SrMgSn (space group Pnma), (100) surface, 4.0 Å film / DFT (PBEsol) / surface energy: 0.8 J/m²
SnCoGe(110) (space group F-43m), film thickness 6.2 Å / HSEsol (remark: doubtful) / electron work function: 4.7 eV
SrAl₄O₇ (space group C2/c), Zr incorporated on the Al sublattice (site 1 of 2), 1 of 8 replaced / DD-r²SCANH (remark: doubtful: differences from other cells or methods may come from unequal k-meshes, smearings or other settings) / largest single-site spin moment (m_max): 0.305 μB
Ta₂Mo(110) (space group I4/mmm), film thickness 9.1 Å / SevenNet-l3i5 (machine-learned potential) / surface energy: 2.1 J/m²
CsAcSSe (space group R3m) / DFT (PBEsol) / computed largest gap near EF: 2.549 eV / computed E_LUMO − E_HOMO: 2.549 eV
CaAg₂In (space group Fm-3m) / r²SCAN+D3(BJ)-ATM / cell volume per atom: 21 A^3/atom
SrHI (space group P4/nmm), two-dimensional (2D) nanosheet, thickness 1 layer / HSE06+D3 / computed band gap: 5.0 eV
Ag₃GaBi₃S₈ (space group R-3m), neutral O interstitial defect, supercell of 30 atoms / DFT-LDA / D(E) averaged from about 0.4 eV below to about 0.4 eV above EF: 0.290 states/eV per atom